First-principles data

With HSE06+SOC, we obtain for electrons in GeO2 (space group C2) a S (900 K, doping 1e+18 cm⁻³) of -542 μV/K, a S (900 K, doping 1e+19 cm⁻³) of -345 μV/K and a S (900 K, doping 1e+20 cm⁻³) of -162 μV/K.

With HSE, we obtain for electrons in delafossite SmCuO<sub>2</sub> a S (600 K, doping 1e+18 cm⁻³) of -635 μV/K, a S (600 K, doping 1e+19 cm⁻³) of -437 μV/K, a S (600 K, doping 1e+20 cm⁻³) of -244 μV/K and a S (600 K, doping 1e+21 cm⁻³) of -88 μV/K.